Q: What does HSE06 ΔSCF on r2SCAN geometries give for a Ga atom (with a share of the trapped electrons; neighbours O at 1.88, 1.92 and 2.00 Å; nearest metal In at 2.82 Å; 1.39 Å from the defect) at an O vacancy (charge 0; the missing O was bonded to 1 In, 1 Ga and 1 Zn; nearest metals Ga at 1.4 Å, In at 1.8 Å, Zn at 2.5 Å, In at 3.5 Å and In at 3.5 Å) in amorphous oxide with a metal composition of In:Ga:Zn = 1:1:4 (remark: not checked against measurements; a learned potential made the glass)?
A: The core-electron binding energy shift ΔCEBE of Ga 2p from the Ga mean in the defect-free film is -0.39 eV.

Q: What does LAK ΔSCF on r2SCAN geometries give for a Ga atom (with a share of the trapped electrons; neighbours O at 1.90, 1.91 and 1.93 Å; nearest metal Zn at 2.38 Å; 2.76 Å from the defect) at interstitial H (charge -1; as a hydroxyl; nearest metals Zn at 2.5 Å, Ga at 2.7 Å, Ga at 2.8 Å, Zn at 2.8 Å and In at 2.9 Å) in amorphous InGaZnO4 (cooled at 3 K/ps) (remark: not checked against measurements; a learned potential made the glass; metals trap two of the electrons, and in HSE06 such forms are almost never as stable as charge +1; without the cell's charged background, about 0.2 eV higher per unit of positive charge)?
A: The core-electron binding energy shift ΔCEBE of Ga 2p from the Ga mean in the defect-free film is -0.71 eV.

Q: What does HSE06 ΔSCF on r2SCAN geometries give for a Ga atom (with a share of the trapped electrons; neighbours O at 1.84, 1.89 and 2.01 Å; nearest metal Ga at 2.42 Å; 2.49 Å from the defect) at an O vacancy holding one H (charge -1; as H on metal; the missing O was bonded to 3 Ga; nearest metals Ga at 1.8 Å, Ga at 2.4 Å, Ga at 2.5 Å, Ga at 2.6 Å and Zn at 3.0 Å) in a-Ga-Zn-O (cation ratio Ga:Zn = 2:1) (remark: not checked against measurements; a learned potential made the glass; metals trap two of the electrons, and in HSE06 such forms are almost never as stable as charge +1; without the cell's charged background, about 0.2 eV higher per unit of positive charge)?
A: The core-electron binding energy shift ΔCEBE of Ga 2p from the Ga mean in the defect-free film is -0.58 eV.

Task: estimate the r2SCAN ΔSCF result for a Ga atom (neighbours O at 1.85, 1.87, 1.87 and 1.88 Å; nearest metal In at 3.17 Å; 3.57 Å from the defect) at interstitial H (charge +1; as a hydroxyl; nearest metals Ga at 2.3 Å, Ga at 2.3 Å, Zn at 2.4 Å, Zn at 2.5 Å and In at 2.6 Å) in amorphous oxide with a metal composition of In:Ga:Zn = 2:2:1 (remark: not checked against measurements; a learned potential made the glass; includes a lasting rearrangement of the glass; without the cell's charged background, about 0.2 eV higher per unit of positive charge).
Answer: core-electron binding energy shift ΔCEBE of Ga 2p from the Ga mean in the defect-free film 0.45 eV

Task: estimate the LAK ΔSCF on r2SCAN geometries result for a Ga atom (with a share of the trapped electrons; neighbours O at 1.87, 1.89 and 2.08 Å; nearest metal Ga at 2.52 Å; 1.71 Å from the defect) at an O vacancy (charge 0; the missing O was bonded to 3 Ga; nearest metals Ga at 1.6 Å, Ga at 1.7 Å, Ga at 2.4 Å, Ga at 2.8 Å and Ga at 3.2 Å) in amorphous oxide with a metal composition of In:Ga:Zn = 1:4:1 (remark: not checked against measurements; a learned potential made the glass).
Answer: core-electron binding energy shift ΔCEBE of Ga 2p from the Ga mean in the defect-free film -0.19 eV

Q: What does HSE06 ΔSCF on r2SCAN geometries give for a Ga atom (with a share of the trapped electrons; neighbours O at 1.88, 1.93 and 1.94 Å; nearest metal Zn at 2.46 Å; 3.49 Å from the defect) at interstitial H (charge -1; as a hydroxyl; nearest metals In at 2.3 Å, In at 2.5 Å, Zn at 2.5 Å, In at 2.6 Å and In at 2.8 Å) in amorphous In-Ga-Zn oxide (In:Ga:Zn = 4:2:3) (remark: not checked against measurements; a learned potential made the glass; metals trap two of the electrons, and in HSE06 such forms are almost never as stable as charge +1; without the cell's charged background, about 0.2 eV higher per unit of positive charge)?
A: The core-electron binding energy shift ΔCEBE of Ga 2p from the Ga mean in the defect-free film is -0.48 eV.

Q: What does r2SCAN ΔSCF give for a Ga atom (neighbours O at 1.85, 1.91 and 1.91 Å; H at 1.60 Å; nearest metal Zn at 2.84 Å; 1.6 Å from the defect) at an O vacancy holding one H (charge +1; as H on metal; the missing O was bonded to 1 Ga and 3 Zn; nearest metals Ga at 1.7 Å, Zn at 2.1 Å, Zn at 2.4 Å, Zn at 2.8 Å and Zn at 3.3 Å) in amorphous oxide with a metal composition of In:Ga:Zn = 1:3:6 (remark: not checked against measurements; a learned potential made the glass; without the cell's charged background, about 0.2 eV higher per unit of positive charge)?
A: The core-electron binding energy shift ΔCEBE of Ga 2p from the Ga mean in the defect-free film is 0.41 eV.

Task: estimate the PBEsol ΔSCF on HSE06 geometries result for a Ga atom (bonded to 4 O at 1.83 to 1.88 Å; 3.0 Å into the amorphous InGaZn4O7 from the interface) in a stack of amorphous Al2O3 on amorphous InGaZn4O7 (remark: atoms' shifts narrowly missed their lab check; one small model of the interface).
Answer: Ga 2p chemical shift from the average binding energy in the bulk-like region of the amorphous InGaZn4O7 0.13 eV, initial-state contribution to the Ga 2p core-level shift relative to the mean line inside the amorphous InGaZn4O7 0.13 eV and Ga 2p final-state shift vs. the mean BE inside the a-InGaZn4O7 layer 0.00 eV

Q: What does HSE06 ΔSCF on r2SCAN geometries give for a Ga atom (with a share of the trapped electrons; neighbours O at 1.95, 1.97 and 1.98 Å; nearest metal Ga at 2.46 Å; 2.45 Å from the defect) at an O vacancy holding one H (charge -1; as H on metal; the missing O was bonded to 3 Ga; nearest metals Ga at 1.7 Å, Ga at 1.8 Å, Ga at 2.5 Å, Ga at 3.0 Å and Ga at 3.7 Å) in amorphous Ga2O3 (remark: not checked against measurements; a learned potential made the glass; metals trap two of the electrons, and in HSE06 such forms are almost never as stable as charge +1; without the cell's charged background, about 0.2 eV higher per unit of positive charge)?
A: The core-electron binding energy shift ΔCEBE of Ga 2p from the Ga mean in the defect-free film is -0.07 eV.

Task: estimate the HSE06 ΔSCF on r2SCAN geometries result for a Ga atom (neighbours O at 1.90, 1.91, 1.98, 2.00, 2.14 and 2.33 Å; nearest metal Ga at 2.99 Å) in a-In-Ga-O (cation ratio In:Ga = 1:2) (defect-free, quenched sample 2) (remark: not checked against measurements; a learned potential made the glass).
Answer: core-electron binding energy shift ΔCEBE of Ga 2p from the Ga mean in the defect-free film -0.13 eV

Q: What does HSE06 ΔSCF give for a Ga atom (bonded to 3 O at 1.93 to 2.09 Å and 2 As at 2.58 to 2.64 Å; 0.1 Å into the GaAs from the interface) in a stack of Ga-terminated GaAs(001)/Al2O3 heterostructure (remark: atoms' shifts narrowly missed their lab check; one small model of the interface)?
A: The Ga 2p core-level shift with respect to the mean binding energy in the GaAs interior is 0.60 eV.

Task: estimate the HSE06 ΔSCF on r2SCAN geometries result for a Ga atom (with a share of the trapped electrons; neighbours O at 1.89, 1.98 and 2.05 Å; nearest metal Ga at 2.48 Å; 1.66 Å from the defect) at an O vacancy holding one H (charge -1; as H on metal; the missing O was bonded to 3 Ga; nearest metals Ga at 1.5 Å, Ga at 1.7 Å, Ga at 2.1 Å, Ga at 3.2 Å and Ga at 3.4 Å) in a-Ga-Zn-O (cation ratio Ga:Zn = 5:1) (remark: not checked against measurements; a learned potential made the glass; metals trap two of the electrons, and in HSE06 such forms are almost never as stable as charge +1; without the cell's charged background, about 0.2 eV higher per unit of positive charge).
Answer: core-electron binding energy shift ΔCEBE of Ga 2p from the Ga mean in the defect-free film -0.72 eV

Task: estimate the LAK ΔSCF on r2SCAN geometries result for a Ga atom (neighbours O at 1.83, 1.87 and 1.92 Å; H at 1.60 Å; nearest metal In at 2.97 Å; 1.6 Å from the defect) at an O vacancy holding one H (charge +1; as H on metal; the missing O was bonded to 1 In, 1 Ga and 1 Zn; nearest metals Ga at 1.8 Å, In at 2.3 Å, Zn at 2.6 Å, Ga at 3.3 Å and Zn at 3.5 Å) in amorphous oxide with a metal composition of In:Ga:Zn = 2:1:1 (remark: not checked against measurements; a learned potential made the glass; without the cell's charged background, about 0.2 eV higher per unit of positive charge).
Answer: core-electron binding energy shift ΔCEBE of Ga 2p from the Ga mean in the defect-free film 0.37 eV

Task: estimate the PBEsol ΔSCF on r2SCAN geometries result for the As-P pair (AsN–PN) in α-gallium nitride (charge 0, atom: Ga with 2 N at 1.91 Å, 1 P at 2.20 Å and 1 As at 2.25 Å, 2.2 Å from the defect) (remark: such values missed their lab check, which had only other elements).
Answer: change in gallium 2p binding energy from its perfect-crystal value -0.28 eV

Q: What does HSE06 ΔSCF give for a Ga atom (bonded to 4 N at 1.95 to 1.97 Å; 4.9 Å from the defect's centre; 1.0 Å into the Al0.25Ga0.75N from the interface at the N face (000-1) of GaN) at interstitial H (charge -1; 0.3 Å into the Al0.25Ga0.75N from the interface at the N face (000-1) of GaN) in a stack of fully strained Al0.25Ga0.75N epilayer on GaN(0001) (remark: atoms' shifts narrowly missed their lab check; one small model of the interface; the alloy is an ordered stand-in)?
A: The Ga 2p chemical shift relative to the same atom in the absence of the defect is -0.31 eV.

Task: estimate the r2SCAN ΔSCF on HSE06 geometries result for a Ga atom (bonded to 3 O at 1.75 to 1.83 Å and 1 F at 1.92 Å; bonded to the added F; 1.1 Å into the amorphous InGa3Zn2O8 from the interface) at an O vacancy with added F (charge +1; 0.8 Å into the amorphous InGa3Zn2O8 from the interface) in a stack of amorphous HfO2 on amorphous InGa3Zn2O8 (remark: atoms' shifts narrowly missed their lab check; one small model of the interface; includes a wider rearrangement of the stack).
Answer: Ga 2p core-level shift with respect to the mean binding energy in the interior of a-InGa3Zn2O8 without the defect 0.11 eV